First-principles data

| crystal | symmetry | case | experiment | method | remark | result |
|---|---|---|---|---|---|---|
| TiW2Ta | C2/m | - | - | DFT (PBEsol) | - | phonon-limited resistivity at 300 K 13 μΩ cm |
| HgMn3Te4 | P1 | - | - | r2SCAN+rVV10 | - | net magnetic moment 0.0 μB/atom |
| AuLaS3 | P21/m | - | - | DFT (PBEsol) | doubtful | mean electronic relative permittivity 9.435; long-wavelength refractive index (mean over directions) 3.072 |
| As2Se3 | C2/m | -1.5% strain along [010], no Poisson relaxation | - | HSE06+D3(BJ) | - | lowest optical phonon at the zone centre (negative if imaginary) 54.84 cm⁻¹ |
| Ti4RhAg | P4/mmm | - | - | DFT (r2SCAN) | - | volume 16 Å³/atom |
| Zn2Cu2CaBa | P-3m1 | at the lattice parameters of BaCaAg2Zn2 | - | hybrid DFT (HSE06) | - | density of states within about 0.2 eV of the Fermi level 0.535 states/eV per atom |
| La2Mg | C2/c | - | - | DFT (PBEsol) | - | formation energy 0.0 eV/atom |
| MgSeS | Cm | - | - | DFT (r2SCAN) | - | volume 23 Å³/atom |
| Au2Ca2PSb | P3m1 | under an applied pressure of 4 GPa | - | DFT (r2SCAN) | - | density of states within about 0.2 eV of the Fermi level 0.070 states/eV per atom |
| ZrHf3S8 | P-3m1 | - | - | HSE06+D3(BJ) | - | theoretical band gap 1.5 eV |
| Be4KAs3 | P4/mmm | - | - | MACE-MPA-0+D3(BJ) (machine-learned potential) | - | formation energy -0.2 eV/atom |
| KTaO3 | Pm-3m | - | band gap = 3.5 eV (perovskite) | PBEsol+SOC | - | theoretical band gap 2.0 eV |
| SrSiF | R-3m | - | - | SOGGA11 | doubtful: it relaxed to a cell whose proportions differ from the given one's by over 8% | lowest optical phonon at the zone centre (negative if imaginary) 65.13 cm⁻¹; mean electronic relative permittivity 7.642; long-wavelength refractive index (mean over directions) 2.764 |
| beta-MoGe2 | - | under +1.5% shear between [001] and [100] | unstrained MoGe2 (phase not stated): band gap = 0 eV (metallic, no gap) | DFT (PBEsol) | - | theoretical band gap 0.0 eV |
| MgCaAsI | R-3m | at the lattice parameters of CaMgSbI | - | HSE06+D3 | - | lowest optical phonon at the zone centre (negative if imaginary) 35.34 cm⁻¹ |
| MgLuNO | P4/mmm | at the lattice parameters of LuFeNO | - | WC | - | theoretical band gap 0.9 eV |